## indium gallium oxide (amorphous, 1 In per 2 Ga), O atom (of a hydroxyl; neighbours Ga at 1.91 Å (which has 5 O), Ga at 2.07 Å (5 O), In at 2.31 Å (6 O); H at 1.003 Å; 1.0 Å from the defect) at interstitial H (charge +1; as a hydroxyl; nearest metals Ga at 2.3 Å, Ga at 2.5 Å, Ga at 2.6 Å, In at 2.8 Å and In at 2.9 Å)
r²SCAN ΔSCF results
remark: a learned potential made the glass; without the cell's charged background, about 0.2 eV higher per unit of positive charge
core-level O 1s binding-energy shift (relative to its element's mean in the defect-free film): 1.63 eV

## α-cristobalite SiO2(101) with 4.9 Si-H groups per nm², O atom (in OH; bonded to H, and to Si of the surface; accepting an H bond from O) of reacted O3 (split into OH (with H from the slab, on Si) and HO2 (with H from the slab, on Si)), 0.61 nm⁻² coverage
PBEsol ΔSCF on r²SCAN+rVV10 geometries results
remark: not checked against measurements; other products may be lower
core-level O 1s binding-energy shift (relative to O bonded to O in gaseous O3): -3.10 eV

## amorphous mixed oxide of indium, gallium and zinc in the atomic proportions 2:3:1, O atom (neighbours Ga at 1.87 Å (which has 4 O), Ga at 1.93 Å (4 O), Ga at 1.94 Å (5 O); 2.69 Å from the defect) at an O vacancy (charge +2; the missing O was bonded to 1 In, 2 Ga and 1 Zn; nearest metals Zn at 2.2 Å, Ga at 2.3 Å, Ga at 2.3 Å, In at 2.5 Å and Ga at 3.3 Å)
r²SCAN ΔSCF results
remark: not checked against measurements; a learned potential made the glass; includes a lasting rearrangement of the glass; without the cell's charged background, about 0.2 eV higher per unit of positive charge
core-level O 1s binding-energy shift (relative to its element's mean in the defect-free film): 0.88 eV

## amorphous mixed oxide of indium, gallium and zinc in the atomic proportions 1:1:2, hydroxyl's O at interstitial H (charge +1)
HSE06 ΔSCF on r²SCAN geometries results
remark: a learned potential made the glass; without the cell's charged background, about 0.2 eV higher per unit of positive charge; some sites include a lasting rearrangement of the glass
core-level O 1s binding-energy shift (relative to its element's mean in the defect-free film, mean over 34 sites): 1.57 eV
core-level O 1s binding-energy shift (relative to its element's mean in the defect-free film, lowest of 34 sites): 0.77 eV
core-level O 1s binding-energy shift (relative to its element's mean in the defect-free film, highest of 34 sites): 2.42 eV
core-level O 1s binding-energy shift (relative to its element's mean in the defect-free film, mean over the 7 sites where it's bonded to 2 In and 1 Zn): 1.51 eV
core-level O 1s binding-energy shift (relative to its element's mean in the defect-free film, mean over the 3 sites where it's bonded to 1 In and 1 Ga): 1.50 eV

## amorphous SiO2 on amorphous InGaZnO4, O atom (bonded to 2 Ga at 1.81 to 1.82 Å with an angle of 151°; 1.9 Å from the defect's centre; 3.9 Å into the amorphous InGaZnO4 from the interface) at a Ga vacancy with added 2 H (charge -1; 2.4 Å into the amorphous InGaZnO4 from the interface) in a stack
PBEsol ΔSCF on HSE06 geometries results
remark: atoms' shifts narrowly missed their lab check; one small model of the interface; includes a wider rearrangement of the stack; atoms move off their sites
core-level O 1s binding-energy shift (relative to the mean line inside the amorphous InGaZnO4 without the defect): -0.15 eV
initial-state part of the O 1s shift (relative to the mean line inside the amorphous InGaZnO4 without the defect): -0.52 eV
final-state (screening) part of the O 1s shift (relative to the mean line inside the amorphous InGaZnO4 without the defect): 0.37 eV

## amorphous Al2O3 capacitor with TiN(001) electrodes, O atom (bonded to 3 Al at 1.73 to 1.82 Å; 2.6 Å from the defect's centre; 3.7 Å into the amorphous Al2O3 from the electrode's outer plane) at N on O's site (2.1 Å into the amorphous Al2O3 from the electrode's outer plane) in a stack
LAK ΔSCF on r²SCAN geometries results
remark: atoms' shifts narrowly missed their lab check; one small model of the interface; the stack has a lower, rebuilt form; the shift's zero is unsure by a few tenths of an eV
core-level O 1s binding-energy shift (relative to the mean line 3 to 5.5 Å from the metal in the amorphous Al2O3 without the defect): -0.39 eV

## amorphous Al2O3 on an amorphous In3GaZn2O8 substrate, O atom (bonded to 1 Ga at 1.85 Å, 1 Zn at 1.89 Å and 1 In at 2.19 Å; 3.6 Å from the defect's centre; 1.7 Å into the amorphous In3GaZn2O8 from the interface) at an In vacancy with added H (charge -2; 2.3 Å into the amorphous In3GaZn2O8 from the interface) in a stack
r²SCAN ΔSCF on HSE06 geometries results
remark: atoms' shifts narrowly missed their lab check; one small model of the interface; includes a wider rearrangement of the stack; atoms move off their sites
core-level O 1s binding-energy shift (relative to the same atom without the defect): -0.13 eV

## amorphous Al2O3 on an amorphous InGaZnO4 substrate, O atom (bonded to 2 Ga at 1.83 to 2.12 Å and 2 Zn at 2.00 to 2.03 Å; 1.8 Å from the defect's centre; 3.8 Å into the amorphous InGaZnO4 from the interface) at an O vacancy (charge +2; 3.9 Å into the amorphous InGaZnO4 from the interface) in a stack
PBEsol ΔSCF on HSE06 geometries results
remark: atoms' shifts narrowly missed their lab check; one small model of the interface; includes a wider rearrangement of the stack; an unsure alignment
core-level O 1s binding-energy shift (relative to the mean line inside the amorphous InGaZnO4 without the defect): 0.40 eV
initial-state part of the O 1s shift (relative to the mean line inside the amorphous InGaZnO4 without the defect): 0.22 eV
final-state (screening) part of the O 1s shift (relative to the mean line inside the amorphous InGaZnO4 without the defect): 0.18 eV